* Zn6NiBa2 in P-3m1: r2SCAN ⟨V_Bader⟩(Ba) 28.5 Å^3, ⟨V_Bader⟩(Ni) 17.9 Å^3, ⟨V_Bader⟩(Zn) 22.7 Å^3
* InAuCuMg in F-43m: r2SCAN ⟨V_Bader⟩(Mg) 5.8 Å^3, ⟨V_Bader⟩(Cu) 17.4 Å^3, ⟨V_Bader⟩(Au) 26.8 Å^3, ⟨V_Bader⟩(In) 18.8 Å^3
* CuPtY in P-6m2: r2SCAN ⟨V_Bader⟩(Y) 14.9 Å^3, ⟨V_Bader⟩(Pt) 26.3 Å^3, ⟨V_Bader⟩(Cu) 16.5 Å^3
* Zn2Pd3La2 in C2/m: r2SCAN ⟨V_Bader⟩(La) 22.4 Å^3, ⟨V_Bader⟩(Pd) 22.1 Å^3, ⟨V_Bader⟩(Zn) 16.5 Å^3